Relaxed structures from a DFT study of an adlayer of cod on Ir(100)

They can include metastable forms and reference structures, such as a clean host or a free molecule. Learned potentials proposed many of the starting structures, and made any amorphous part.

A slab (C40H60Ir125), relaxed in rev-vdW-DF2 with the first 75 atoms held:
225
Lattice="13.643 0 0 0 13.643 0 0 0 27.5" pbc="T T F"
Ir 0 0 6
Ir 2.729 0 6
Ir 5.457 0 6
Ir 8.186 0 6
Ir 10.914 0 6
Ir 0 2.729 6
Ir 2.729 2.729 6
Ir 5.457 2.729 6
Ir 8.186 2.729 6
Ir 10.914 2.729 6
Ir 0 5.457 6
Ir 2.729 5.457 6
Ir 5.457 5.457 6
Ir 8.186 5.457 6
Ir 10.914 5.457 6
Ir 0 8.186 6
Ir 2.729 8.186 6
Ir 5.457 8.186 6
Ir 8.186 8.186 6
Ir 10.914 8.186 6
Ir 0 10.914 6
Ir 2.729 10.914 6
Ir 5.457 10.914 6
Ir 8.186 10.914 6
Ir 10.914 10.914 6
Ir 1.364 1.364 7.929
Ir 4.093 1.364 7.929
Ir 6.822 1.364 7.929
Ir 9.55 1.364 7.929
Ir 12.279 1.364 7.929
Ir 1.364 4.093 7.929
Ir 4.093 4.093 7.929
Ir 6.822 4.093 7.929
Ir 9.55 4.093 7.929
Ir 12.279 4.093 7.929
Ir 1.364 6.822 7.929
Ir 4.093 6.822 7.929
Ir 6.822 6.822 7.929
Ir 9.55 6.822 7.929
Ir 12.279 6.822 7.929
Ir 1.364 9.55 7.929
Ir 4.093 9.55 7.929
Ir 6.822 9.55 7.929
Ir 9.55 9.55 7.929
Ir 12.279 9.55 7.929
Ir 1.364 12.279 7.929
Ir 4.093 12.279 7.929
Ir 6.822 12.279 7.929
Ir 9.55 12.279 7.929
Ir 12.279 12.279 7.929
Ir 0 0 9.859
Ir 2.729 0 9.859
Ir 5.457 0 9.859
Ir 8.186 0 9.859
Ir 10.914 0 9.859
Ir 0 2.729 9.859
Ir 2.729 2.729 9.859
Ir 5.457 2.729 9.859
Ir 8.186 2.729 9.859
Ir 10.914 2.729 9.859
Ir 0 5.457 9.859
Ir 2.729 5.457 9.859
Ir 5.457 5.457 9.859
Ir 8.186 5.457 9.859
Ir 10.914 5.457 9.859
Ir 0 8.186 9.859
Ir 2.729 8.186 9.859
Ir 5.457 8.186 9.859
Ir 8.186 8.186 9.859
Ir 10.914 8.186 9.859
Ir 0 10.914 9.859
Ir 2.729 10.914 9.859
Ir 5.457 10.914 9.859
Ir 8.186 10.914 9.859
Ir 10.914 10.914 9.859
Ir 1.363 1.354 11.811
Ir 4.088 1.372 11.807
Ir 6.813 1.375 11.814
Ir 9.544 1.361 11.808
Ir 12.263 1.351 11.83
Ir 1.358 4.091 11.788
Ir 4.105 4.106 11.809
Ir 6.828 4.114 11.848
Ir 9.548 4.091 11.805
Ir 12.274 4.087 11.828
Ir 1.348 6.824 11.804
Ir 4.096 6.819 11.802
Ir 6.825 6.808 11.83
Ir 9.547 6.815 11.807
Ir 12.284 6.816 11.824
Ir 4.11 9.545 11.798
Ir 1.361 9.557 11.796
Ir 6.83 9.563 11.816
Ir 9.551 9.554 11.797
Ir 12.271 9.577 11.828
Ir 1.366 12.28 11.834
Ir 4.091 12.284 11.804
Ir 6.814 12.282 11.807
Ir 9.552 12.269 11.814
Ir 12.296 12.268 11.821
Ir 0.007 0.015 13.637
Ir 8.15 0.001 13.591
Ir 10.934 0.016 13.644
Ir 0.012 2.726 13.63
Ir 5.446 2.745 13.621
Ir 2.722 2.755 13.615
Ir 0.013 5.439 13.628
Ir 2.7 5.456 13.618
Ir 2.733 8.191 13.585
Ir 8.192 8.19 13.603
Ir 10.912 8.191 13.596
Ir 2.758 10.904 13.609
Ir 5.444 10.913 13.623
Ir 2.75 0.014 13.691
Ir 5.43 0.017 13.68
Ir 8.205 2.718 13.672
Ir 10.897 2.724 13.684
Ir 5.422 5.491 13.706
Ir 8.226 5.453 13.722
Ir 10.899 5.464 13.655
Ir 0.022 8.192 13.675
Ir 5.45 8.175 13.68
Ir 0.029 10.878 13.704
Ir 8.108 10.902 13.699
Ir 10.963 10.874 13.789
H 9.898 13.055 15.337
H 8.526 11.315 15.434
C 9.671 10.947 15.465
C 10.536 12.13 15.553
C 4.841 0.222 15.734
C 8.785 2.456 15.72
C 10.287 2.498 15.738
C 10.402 5.655 15.715
C 5.234 6.154 15.748
C 5.126 7.654 15.736
C 0.452 8.698 15.714
C 3.34 0.137 15.757
H 8.457 1.399 15.823
H 10.651 1.46 15.833
C 8.905 5.604 15.8
H 10.715 6.71 15.834
C 0.155 10.167 15.753
H 3.164 5.474 15.91
H 8.54 6.64 15.934
H 4.082 7.974 15.923
H 1.54 8.536 15.858
H 5.165 1.253 15.964
H 2.922 2.244 16.052
H 6.219 5.859 16.128
H 12.763 10.314 16.09
H 3.018 12.8 16.141
H 9.009 9.067 16.182
H 2.155 10.846 16.178
H 1.518 1.187 16.264
H 6.894 3.234 16.318
H 12.325 4.952 16.261
H 12.262 7.714 16.307
H 6.074 9.498 16.343
H 5.377 11.836 16.291
H 0.919 12.113 16.282
H 10.734 9.316 16.395
C 2.599 1.264 16.474
H 4.377 4.316 16.489
C 4.13 5.391 16.475
H 7.099 8.069 16.529
C 9.756 9.818 16.485
C 1.122 11.058 16.531
H 12.304 12.943 16.486
H 6.662 13.029 16.538
C 11.292 4.816 16.62
H 0.083 6.76 16.558
C 13.308 7.779 16.644
C 5.574 12.873 16.631
C 7.939 3.284 16.672
C 6.065 8.439 16.653
C 11.038 3.305 16.791
C 11.411 12.358 16.765
H 12.026 2.829 16.911
C 8.319 4.746 16.921
H 11.776 11.398 17.148
H 7.424 5.246 17.32
H 11.269 5.278 17.63
H 10.682 0.546 17.681
H 7.936 2.769 17.658
H 10.507 3.135 17.749
H 9.046 4.792 17.752
H 3.402 6.907 17.84
C 3.863 5.909 17.912
C 10.648 13.109 17.891
C 2.783 1.294 18.017
C 9.532 10.23 17.973
C 13.3 8.223 18.13
C 1.07 10.91 18.076
C 8.711 11.474 18.147
C 9.204 12.72 18.108
C 5.138 13.004 18.117
C 5.661 8.376 18.151
H 4.594 8.651 18.223
H 12.695 9.143 18.216
H 4.113 12.608 18.216
H 8.502 13.551 18.241
H 7.633 11.343 18.283
H 2.474 0.31 18.413
H 2.063 2.027 18.415
H 3.12 5.244 18.384
H 0.02 11.015 18.401
C 4.163 1.641 18.505
H 9.048 9.385 18.489
H 10.509 10.367 18.462
H 1.61 11.771 18.505
C 5.191 0.783 18.588
C 1.664 9.64 18.617
C 5.117 5.973 18.729
H 12.78 7.445 18.714
C 1.033 8.459 18.669
H 6.222 9.161 18.686
H 5.786 12.364 18.738
H 4.329 2.683 18.8
C 5.913 7.05 18.814
H 11.22 12.977 18.83
H 6.159 1.155 18.942
H 2.694 9.703 18.984
H 1.564 7.591 19.072
H 5.431 5.049 19.228
H 6.844 6.962 19.385

A slab (C48H72Ir125), relaxed in rev-vdW-DF2 with the first 75 atoms held:
245
Lattice="13.643 0 0 0 13.643 0 0 0 27.5" pbc="T T F"
Ir 0 0 6
Ir 2.729 0 6
Ir 5.457 0 6
Ir 8.186 0 6
Ir 10.914 0 6
Ir 0 2.729 6
Ir 2.729 2.729 6
Ir 5.457 2.729 6
Ir 8.186 2.729 6
Ir 10.914 2.729 6
Ir 0 5.457 6
Ir 2.729 5.457 6
Ir 5.457 5.457 6
Ir 8.186 5.457 6
Ir 10.914 5.457 6
Ir 0 8.186 6
Ir 2.729 8.186 6
Ir 5.457 8.186 6
Ir 8.186 8.186 6
Ir 10.914 8.186 6
Ir 0 10.914 6
Ir 2.729 10.914 6
Ir 5.457 10.914 6
Ir 8.186 10.914 6
Ir 10.914 10.914 6
Ir 1.364 1.364 7.929
Ir 4.093 1.364 7.929
Ir 6.822 1.364 7.929
Ir 9.55 1.364 7.929
Ir 12.279 1.364 7.929
Ir 1.364 4.093 7.929
Ir 4.093 4.093 7.929
Ir 6.822 4.093 7.929
Ir 9.55 4.093 7.929
Ir 12.279 4.093 7.929
Ir 1.364 6.822 7.929
Ir 4.093 6.822 7.929
Ir 6.822 6.822 7.929
Ir 9.55 6.822 7.929
Ir 12.279 6.822 7.929
Ir 1.364 9.55 7.929
Ir 4.093 9.55 7.929
Ir 6.822 9.55 7.929
Ir 9.55 9.55 7.929
Ir 12.279 9.55 7.929
Ir 1.364 12.279 7.929
Ir 4.093 12.279 7.929
Ir 6.822 12.279 7.929
Ir 9.55 12.279 7.929
Ir 12.279 12.279 7.929
Ir 0 0 9.859
Ir 2.729 0 9.859
Ir 5.457 0 9.859
Ir 8.186 0 9.859
Ir 10.914 0 9.859
Ir 0 2.729 9.859
Ir 2.729 2.729 9.859
Ir 5.457 2.729 9.859
Ir 8.186 2.729 9.859
Ir 10.914 2.729 9.859
Ir 0 5.457 9.859
Ir 2.729 5.457 9.859
Ir 5.457 5.457 9.859
Ir 8.186 5.457 9.859
Ir 10.914 5.457 9.859
Ir 0 8.186 9.859
Ir 2.729 8.186 9.859
Ir 5.457 8.186 9.859
Ir 8.186 8.186 9.859
Ir 10.914 8.186 9.859
Ir 0 10.914 9.859
Ir 2.729 10.914 9.859
Ir 5.457 10.914 9.859
Ir 8.186 10.914 9.859
Ir 10.914 10.914 9.859
Ir 1.351 1.363 11.843
Ir 4.093 1.359 11.836
Ir 6.815 1.362 11.832
Ir 9.553 1.364 11.805
Ir 1.357 4.096 11.803
Ir 4.095 4.091 11.805
Ir 6.815 4.093 11.799
Ir 9.551 4.098 11.778
Ir 12.278 4.088 11.802
Ir 1.359 6.825 11.815
Ir 4.099 6.814 11.82
Ir 6.819 6.816 11.818
Ir 9.55 6.829 11.804
Ir 12.268 6.833 11.82
Ir 1.365 9.545 11.806
Ir 4.096 9.538 11.798
Ir 6.83 9.538 11.795
Ir 12.268 9.544 11.806
Ir 9.551 9.553 11.794
Ir 1.376 12.275 11.835
Ir 4.079 12.281 11.831
Ir 6.819 12.292 11.802
Ir 9.559 12.292 11.803
Ir 12.286 12.309 11.84
Ir 12.297 1.355 11.882
Ir 2.728 2.737 13.615
Ir 8.2 2.755 13.607
Ir 10.893 2.753 13.62
Ir 2.721 5.447 13.614
Ir 8.194 5.448 13.611
Ir 10.874 5.447 13.618
Ir 5.467 8.185 13.61
Ir 13.625 8.203 13.624
Ir 5.493 10.914 13.607
Ir 8.184 10.919 13.588
Ir 10.919 10.928 13.613
Ir 13.638 10.893 13.617
Ir 5.459 13.63 13.639
Ir 10.868 0.012 13.718
Ir 0.017 2.804 13.731
Ir 5.456 2.752 13.685
Ir 5.461 5.434 13.687
Ir 13.609 5.471 13.65
Ir 2.721 8.169 13.668
Ir 8.193 8.201 13.667
Ir 10.872 8.209 13.695
Ir 2.767 10.841 13.687
Ir 0.052 13.619 13.736
Ir 2.721 13.633 13.72
Ir 8.198 13.641 13.674
C 5.363 3.342 15.748
C 13.367 5.096 15.704
C 10.17 8.348 15.742
C 8.683 8.545 15.72
C 2.825 8.63 15.737
C 3.007 10.113 15.722
C 8.679 0.018 15.751
C 10.178 0.058 15.779
C 13.611 3.624 15.777
C 5.52 4.833 15.753
H 11.185 5.287 15.771
C 2.181 13.374 15.796
C 0.684 13.559 15.808
H 8.416 9.604 15.89
H 10.984 10.359 15.93
H 8.261 0.991 16.039
H 10.57 2.184 15.977
H 4.328 3.069 16.014
H 3.761 8.134 16.031
H 5.148 9.964 15.954
H 2.376 12.317 15.972
H 0.382 0.922 16.134
H 12.723 3.074 16.13
H 6.545 5.103 16.053
H 0.586 5.643 16.108
H 3.505 5.584 16.072
H 10.371 7.34 16.122
H 4.521 11.623 16.131
H 0.702 8.419 16.164
H 2.137 10.601 16.189
H 6.976 12.408 16.217
H 10.572 12.747 16.166
H 6.273 1.479 16.31
H 7.382 2.872 16.328
C 12.102 5.619 16.345
H 12.127 6.716 16.31
H 6.785 7.719 16.326
H 0.262 11.491 16.343
H 12.488 12.525 16.269
H 3.266 1.539 16.37
H 1.996 4.028 16.36
C 4.31 10.567 16.373
H 8.544 11.596 16.352
H 1.539 2.339 16.521
H 8.149 6.605 16.529
H 12.063 9.078 16.49
C 11.003 9.388 16.487
H 11.847 1.136 16.637
C 10.754 1.243 16.55
C 6.354 2.544 16.587
C 4.494 5.599 16.58
H 4.794 6.658 16.641
H 1.7 7.03 16.642
C 7.843 7.662 16.639
C 1.68 8.13 16.606
C 8.018 12.547 16.555
C 13.537 12.506 16.592
C 3.085 0.522 16.745
C 1.172 3.357 16.664
H 4.079 0.038 16.76
H 9.068 1.737 17.826
H 11.822 4.052 17.828
C 11.915 5.15 17.808
H 3.903 4.018 17.945
C 10.518 9.67 17.93
H 9.56 10.209 17.871
C 4.311 10.458 17.922
C 10.118 1.426 17.956
C 4.321 5.035 18.011
C 1.763 8.696 18.049
H 1.609 9.785 18.009
H 1.564 1.168 18.128
C 6.143 2.646 18.121
C 7.927 8.086 18.13
C 13.546 12.718 18.132
C 7.973 12.814 18.085
H 7.434 0.121 18.233
C 2.523 0.639 18.186
C 0.86 3.539 18.181
H 10.976 5.571 18.195
H 7.747 9.176 18.186
H 13.324 0.142 18.32
H 5.099 2.359 18.337
H 5.231 10.951 18.279
H 3.473 11.079 18.264
H 13.64 2.888 18.422
H 11.239 10.355 18.405
H 10.633 2.26 18.462
H 3.578 5.653 18.534
H 7.335 12.033 18.534
H 12.69 12.156 18.539
H 6.771 1.878 18.597
C 13.092 5.601 18.615
H 0.933 8.273 18.638
C 4.204 9.104 18.567
H 1.714 3.133 18.741
C 0.602 4.926 18.706
C 5.622 5.02 18.749
H 7.092 7.605 18.66
C 3.081 8.38 18.693
C 10.353 8.424 18.743
C 10.193 0.189 18.8
H 3.21 1.279 18.767
C 6.457 3.973 18.751
C 9.214 7.721 18.813
C 9.283 12.848 18.828
C 1.141 12.314 18.883
C 2.291 13.003 18.921
H 5.116 8.712 19.028
H 13.028 6.598 19.064
H 7.429 4.068 19.247
H 1.43 5.396 19.248
H 5.925 5.948 19.244
H 3.138 7.44 19.249
H 11.239 8.05 19.267
H 11.093 0.072 19.411
H 9.206 6.791 19.393
H 1.076 11.387 19.462
H 9.492 11.988 19.47
H 3.112 12.625 19.538

A slab (C48H72Ir125), relaxed in rev-vdW-DF2 with the first 75 atoms held:
245
Lattice="13.643 0 0 0 13.643 0 0 0 27.5" pbc="T T F"
Ir 0 0 6
Ir 2.729 0 6
Ir 5.457 0 6
Ir 8.186 0 6
Ir 10.914 0 6
Ir 0 2.729 6
Ir 2.729 2.729 6
Ir 5.457 2.729 6
Ir 8.186 2.729 6
Ir 10.914 2.729 6
Ir 0 5.457 6
Ir 2.729 5.457 6
Ir 5.457 5.457 6
Ir 8.186 5.457 6
Ir 10.914 5.457 6
Ir 0 8.186 6
Ir 2.729 8.186 6
Ir 5.457 8.186 6
Ir 8.186 8.186 6
Ir 10.914 8.186 6
Ir 0 10.914 6
Ir 2.729 10.914 6
Ir 5.457 10.914 6
Ir 8.186 10.914 6
Ir 10.914 10.914 6
Ir 1.364 1.364 7.929
Ir 4.093 1.364 7.929
Ir 6.822 1.364 7.929
Ir 9.55 1.364 7.929
Ir 12.279 1.364 7.929
Ir 1.364 4.093 7.929
Ir 4.093 4.093 7.929
Ir 6.822 4.093 7.929
Ir 9.55 4.093 7.929
Ir 12.279 4.093 7.929
Ir 1.364 6.822 7.929
Ir 4.093 6.822 7.929
Ir 6.822 6.822 7.929
Ir 9.55 6.822 7.929
Ir 12.279 6.822 7.929
Ir 1.364 9.55 7.929
Ir 4.093 9.55 7.929
Ir 6.822 9.55 7.929
Ir 9.55 9.55 7.929
Ir 12.279 9.55 7.929
Ir 1.364 12.279 7.929
Ir 4.093 12.279 7.929
Ir 6.822 12.279 7.929
Ir 9.55 12.279 7.929
Ir 12.279 12.279 7.929
Ir 0 0 9.859
Ir 2.729 0 9.859
Ir 5.457 0 9.859
Ir 8.186 0 9.859
Ir 10.914 0 9.859
Ir 0 2.729 9.859
Ir 2.729 2.729 9.859
Ir 5.457 2.729 9.859
Ir 8.186 2.729 9.859
Ir 10.914 2.729 9.859
Ir 0 5.457 9.859
Ir 2.729 5.457 9.859
Ir 5.457 5.457 9.859
Ir 8.186 5.457 9.859
Ir 10.914 5.457 9.859
Ir 0 8.186 9.859
Ir 2.729 8.186 9.859
Ir 5.457 8.186 9.859
Ir 8.186 8.186 9.859
Ir 10.914 8.186 9.859
Ir 0 10.914 9.859
Ir 2.729 10.914 9.859
Ir 5.457 10.914 9.859
Ir 8.186 10.914 9.859
Ir 10.914 10.914 9.859
Ir 1.36 1.348 11.848
Ir 4.082 1.365 11.806
Ir 6.825 1.357 11.829
Ir 9.533 1.363 11.833
Ir 12.274 1.357 11.798
Ir 1.375 4.103 11.806
Ir 4.077 4.113 11.808
Ir 6.821 4.089 11.805
Ir 9.549 4.085 11.8
Ir 12.281 4.093 11.777
Ir 1.377 6.814 11.833
Ir 4.097 6.824 11.834
Ir 6.838 6.808 11.81
Ir 9.562 6.82 11.818
Ir 12.286 6.822 11.8
Ir 1.365 9.543 11.8
Ir 6.833 9.538 11.795
Ir 9.555 9.547 11.819
Ir 4.092 9.552 11.8
Ir 12.273 9.551 11.799
Ir 1.358 12.306 11.839
Ir 4.092 12.279 11.818
Ir 6.809 12.275 11.835
Ir 9.535 12.278 11.825
Ir 12.275 12.284 11.808
Ir 2.728 2.727 13.609
Ir 5.439 2.741 13.604
Ir 10.932 2.745 13.611
Ir 13.623 2.747 13.612
Ir 5.461 5.445 13.618
Ir 10.934 5.436 13.611
Ir 13.627 5.435 13.605
Ir 2.732 8.213 13.621
Ir 8.218 8.152 13.61
Ir 0 10.92 13.603
Ir 2.716 10.901 13.618
Ir 10.913 10.897 13.615
Ir 8.177 13.632 13.644
Ir 5.428 0.017 13.69
Ir 13.58 0.014 13.724
Ir 8.181 2.75 13.691
Ir 8.196 5.429 13.676
Ir 5.455 8.146 13.652
Ir 10.964 8.171 13.708
Ir 13.635 8.198 13.66
Ir 5.458 10.874 13.667
Ir 8.149 10.883 13.704
Ir 2.76 13.641 13.703
Ir 10.909 13.638 13.66
Ir 2.726 5.477 13.837
H 6.124 8.755 15.41
C 6.006 9.916 15.512
C 8.227 4.867 15.742
C 13.171 8.221 15.728
C 7.411 10.457 15.699
C 11.334 13.531 15.731
C 3.369 0.07 15.773
C 8.068 3.377 15.755
C 11.67 8.161 15.769
H 8.621 8.659 15.818
H 10.891 11.414 15.842
C 12.832 13.548 15.775
C 4.87 13.635 15.759
C 2.776 4.653 15.875
C 2.593 6.072 15.938
H 7.031 3.115 16.017
H 11.318 6.033 16.017
H 13.598 7.253 16.041
H 5.221 12.627 16.015
H 10.933 0.837 16.11
H 3.062 1.085 16.081
H 1.795 2.745 16.128
H 3.796 4.294 16.068
H 9.245 5.141 16.052
H 6.182 5.471 16.095
H 1.554 6.367 16.113
H 11.262 9.112 16.145
H 1.225 9.497 16.147
H 2.767 11.658 16.147
H 13.226 12.553 16.051
H 0.712 4.14 16.247
H 3.993 9.727 16.189
H 7.335 11.447 16.186
H 6.697 0.969 16.319
H 4.562 6.941 16.268
H 13.298 10.302 16.305
H 9.552 12.477 16.329
H 8.95 1.518 16.404
H 5.262 2.016 16.423
H 10.086 2.881 16.361
H 7.381 6.735 16.392
C 8.44 9.586 16.42
H 9.401 10.115 16.411
C 10.646 12.355 16.405
H 0.824 1.115 16.52
H 12.909 1.95 16.468
C 1.724 3.777 16.506
C 7.189 5.659 16.528
C 0.191 9.353 16.508
H 1.542 12.85 16.515
C 5.636 0.991 16.616
C 9.047 2.595 16.622
C 11.126 6.983 16.57
C 4.939 10.138 16.577
C 2.619 12.662 16.592
C 13.391 0.982 16.697
C 3.566 6.911 16.739
H 10.033 7.068 16.675
H 4.78 11.215 16.679
H 3.199 7.948 16.79
H 12.845 6.554 17.826
H 7.437 8.266 17.817
H 5.518 8.53 17.918
C 8.119 9.129 17.864
H 12.121 11.821 17.9
C 11.067 12.142 17.878
C 1.931 3.759 18.043
C 7.142 5.311 18.042
C 11.79 6.842 17.967
C 0.269 9.086 18.034
C 5.196 9.58 17.998
C 5.553 0.664 18.133
C 8.81 2.798 18.144
H 4.2 5.338 18.085
C 3.025 12.602 18.093
C 13.209 0.63 18.203
H 2.984 3.489 18.232
H 6.62 4.346 18.161
C 3.686 6.309 18.169
H 0.778 8.115 18.157
H 3.993 12.091 18.18
H 7.736 2.647 18.34
H 9.059 8.763 18.303
H 10.473 11.315 18.299
H 5.767 13.231 18.256
H 13.619 13.259 18.363
H 1.327 2.939 18.458
H 11.302 6.005 18.488
H 4.224 9.569 18.522
H 0.939 9.846 18.471
H 6.37 1.196 18.644
H 6.526 6.069 18.553
H 2.287 11.968 18.615
H 9.342 1.996 18.672
C 9.247 4.126 18.686
C 8.502 5.239 18.667
C 7.511 10.188 18.729
C 10.885 13.399 18.669
C 3.133 0.294 18.767
C 11.815 0.717 18.759
C 4.251 1.034 18.78
H 0.206 1.313 18.781
C 1.585 5.034 18.762
C 2.357 6.127 18.846
H 4.329 6.96 18.783
C 11.708 8.09 18.794
C 12.616 9.078 18.798
C 6.187 10.381 18.791
H 10.255 4.169 19.112
H 8.917 6.169 19.071
H 9.898 13.564 19.114
H 2.239 0.688 19.256
H 11.564 1.643 19.287
H 4.224 2.005 19.286
H 0.613 5.054 19.267
H 8.181 10.836 19.304
H 1.987 6.977 19.429
H 10.816 8.211 19.418
H 12.415 9.952 19.424
H 5.791 11.177 19.429

A slab (C48H72Ir125), relaxed in rev-vdW-DF2 with the first 75 atoms held:
245
Lattice="13.643 0 0 0 13.643 0 0 0 27.5" pbc="T T F"
Ir 0 0 6
Ir 2.729 0 6
Ir 5.457 0 6
Ir 8.186 0 6
Ir 10.914 0 6
Ir 0 2.729 6
Ir 2.729 2.729 6
Ir 5.457 2.729 6
Ir 8.186 2.729 6
Ir 10.914 2.729 6
Ir 0 5.457 6
Ir 2.729 5.457 6
Ir 5.457 5.457 6
Ir 8.186 5.457 6
Ir 10.914 5.457 6
Ir 0 8.186 6
Ir 2.729 8.186 6
Ir 5.457 8.186 6
Ir 8.186 8.186 6
Ir 10.914 8.186 6
Ir 0 10.914 6
Ir 2.729 10.914 6
Ir 5.457 10.914 6
Ir 8.186 10.914 6
Ir 10.914 10.914 6
Ir 1.364 1.364 7.929
Ir 4.093 1.364 7.929
Ir 6.822 1.364 7.929
Ir 9.55 1.364 7.929
Ir 12.279 1.364 7.929
Ir 1.364 4.093 7.929
Ir 4.093 4.093 7.929
Ir 6.822 4.093 7.929
Ir 9.55 4.093 7.929
Ir 12.279 4.093 7.929
Ir 1.364 6.822 7.929
Ir 4.093 6.822 7.929
Ir 6.822 6.822 7.929
Ir 9.55 6.822 7.929
Ir 12.279 6.822 7.929
Ir 1.364 9.55 7.929
Ir 4.093 9.55 7.929
Ir 6.822 9.55 7.929
Ir 9.55 9.55 7.929
Ir 12.279 9.55 7.929
Ir 1.364 12.279 7.929
Ir 4.093 12.279 7.929
Ir 6.822 12.279 7.929
Ir 9.55 12.279 7.929
Ir 12.279 12.279 7.929
Ir 0 0 9.859
Ir 2.729 0 9.859
Ir 5.457 0 9.859
Ir 8.186 0 9.859
Ir 10.914 0 9.859
Ir 0 2.729 9.859
Ir 2.729 2.729 9.859
Ir 5.457 2.729 9.859
Ir 8.186 2.729 9.859
Ir 10.914 2.729 9.859
Ir 0 5.457 9.859
Ir 2.729 5.457 9.859
Ir 5.457 5.457 9.859
Ir 8.186 5.457 9.859
Ir 10.914 5.457 9.859
Ir 0 8.186 9.859
Ir 2.729 8.186 9.859
Ir 5.457 8.186 9.859
Ir 8.186 8.186 9.859
Ir 10.914 8.186 9.859
Ir 0 10.914 9.859
Ir 2.729 10.914 9.859
Ir 5.457 10.914 9.859
Ir 8.186 10.914 9.859
Ir 10.914 10.914 9.859
Ir 1.367 1.366 11.841
Ir 4.092 1.364 11.829
Ir 6.827 1.365 11.833
Ir 9.546 1.364 11.822
Ir 12.274 1.361 11.824
Ir 1.365 4.088 11.808
Ir 4.096 4.075 11.792
Ir 6.821 4.102 11.797
Ir 9.547 4.082 11.797
Ir 12.284 4.09 11.801
Ir 1.362 6.825 11.829
Ir 4.098 6.835 11.795
Ir 9.528 6.805 11.829
Ir 12.29 6.815 11.817
Ir 6.829 6.851 11.841
Ir 1.381 9.541 11.83
Ir 6.825 9.533 11.835
Ir 9.548 9.539 11.803
Ir 12.283 9.537 11.796
Ir 4.083 9.561 11.829
Ir 1.363 12.291 11.801
Ir 4.093 12.29 11.81
Ir 6.823 12.293 11.804
Ir 9.552 12.289 11.799
Ir 12.268 12.295 11.795
Ir 2.752 2.742 13.637
Ir 10.911 2.736 13.62
Ir 2.746 5.441 13.601
Ir 10.911 5.437 13.611
Ir 5.419 5.479 13.585
Ir 0.002 8.191 13.629
Ir 10.922 8.179 13.648
Ir 5.466 10.949 13.621
Ir 8.181 10.922 13.597
Ir 10.915 10.922 13.591
Ir 13.611 10.916 13.597
Ir 5.457 13.64 13.636
Ir 13.623 13.639 13.62
Ir 0.001 2.746 13.686
Ir 8.186 2.75 13.683
Ir 5.489 2.772 13.686
Ir 0.003 5.43 13.684
Ir 8.2 5.478 13.669
Ir 2.764 8.161 13.706
Ir 5.434 8.205 13.695
Ir 8.247 8.211 13.731
Ir 2.692 10.953 13.677
Ir 2.716 13.622 13.704
Ir 8.204 13.628 13.692
Ir 10.887 13.629 13.71
H 7.661 4.939 15.39
C 7.673 3.753 15.497
C 6.213 3.376 15.641
C 0.027 3.336 15.748
C 0.087 4.832 15.746
C 10.543 8.335 15.715
C 2.393 11.463 15.735
C 2.402 12.961 15.746
C 3.402 8.184 15.772
C 4.903 8.239 15.768
C 9.047 8.473 15.76
H 11.325 10.369 15.771
C 10.255 13.408 15.777
C 8.758 13.556 15.766
H 5.6 4.267 15.883
H 0.246 11.287 15.926
H 1.38 13.333 15.94
H 2.123 2.818 15.982
H 1.1 5.166 16.018
H 8.756 9.517 15.968
H 5.256 10.378 15.973
H 10.52 12.366 16.02
H 8.471 0.93 16.067
H 12.688 2.986 16.101
H 5.325 7.287 16.136
H 10.828 7.346 16.104
H 2.989 9.149 16.081
H 1.11 9.745 16.105
H 11.001 1.747 16.241
H 3.319 11.078 16.193
H 6.887 12.575 16.224
H 6.297 1.294 16.276
H 9.665 3.64 16.302
H 11.677 5.198 16.318
H 1.699 7.013 16.345
H 12.459 9.119 16.289
H 8.294 11.516 16.332
H 4.751 2.107 16.442
H 3.232 6.108 16.378
H 12.723 6.633 16.354
C 11.398 9.417 16.359
C 1.161 10.815 16.366
H 4.421 13.337 16.422
H 0.98 1.565 16.523
C 1.153 2.651 16.513
C 5.502 9.43 16.512
H 6.599 9.374 16.502
C 5.829 2.243 16.588
C 12.691 5.556 16.591
H 8.839 6.518 16.588
C 2.765 7.086 16.613
H 7.321 7.412 16.572
C 7.938 12.539 16.561
H 12.105 0.432 16.662
C 11.04 0.727 16.667
H 3.286 1.028 16.685
C 8.63 3.486 16.654
C 3.386 13.579 16.725
C 8.401 7.514 16.751
H 8.549 2.417 16.884
C 11.01 9.748 17.811
H 10.008 10.199 17.797
H 1.657 4.215 17.937
H 3.928 9.867 17.936
C 1.07 10.927 17.912
C 1.305 3.171 17.966
C 8.441 4.291 17.979
H 9.105 5.164 17.954
C 4.986 9.561 17.97
C 10.516 0.811 18.127
H 9.547 1.334 18.119
C 6.079 2.481 18.108
C 12.908 5.417 18.123
C 2.827 7.367 18.14
C 7.945 12.774 18.099
C 8.609 7.961 18.228
H 0.274 10.241 18.244
H 11.692 10.525 18.191
C 3.172 13.103 18.191
H 7.69 0.189 18.277
C 7.048 4.742 18.348
H 2.356 8.351 18.313
H 8.343 9.033 18.295
H 2.009 10.531 18.336
H 3.494 12.053 18.272
H 7.073 2.102 18.391
H 0.279 5.788 18.351
H 2.091 2.584 18.47
C 5.992 3.928 18.456
H 6.9 5.806 18.544
H 5.539 10.379 18.463
H 7.115 12.186 18.527
C 0.81 12.299 18.465
H 12.208 6.111 18.608
H 2.177 6.629 18.638
C 1.747 13.243 18.633
H 11.212 1.453 18.691
H 5.345 1.885 18.674
C -0.001 3.073 18.694
C 12.72 4.046 18.708
H 5.012 4.343 18.715
C 11.024 8.537 18.683
H 13.421 12.528 18.749
H 3.841 0.046 18.844
H 8.84 3.65 18.79
C 4.179 7.324 18.797
H 7.874 7.43 18.848
C 9.968 7.724 18.825
C 5.105 8.293 18.76
C 9.217 12.416 18.815
C 10.345 13.141 18.824
H 1.447 0.563 19.055
H 13.398 2.105 19.147
H 11.754 3.845 19.185
H 11.972 8.276 19.167
H 6.034 8.144 19.317
H 4.405 6.426 19.381
H 10.079 6.82 19.434
H 9.21 11.472 19.368
H 11.209 12.749 19.372
